First-principles data

Compound & Space group & System & Theory & Highest single-atom vibrational wavenumber with all other atoms frozen [cm^-1] & Second-highest vibrational wavenumber from the single-atom partial Hessian (all other atoms frozen) [cm^-1] & Single-atom vibrational frequency in the softest direction with all other atoms frozen [cm^-1] \\
\hline
diamond cubic Si & No. 227 & (Pt(Si)–O(i)) defect complex, charge -1, Cs symmetry, atom: the defect's O, with 2 Si as neighbours & r2SCAN & 1007 & 162 & 137 \\